First-principles data

According to r2SCAN, K3AuSi3Ge (space group Pmn21) has a ΔE_mix vs. Pmmn K3AuGe4 and Pmmn K3AuSi4 of 3.458 meV per atom.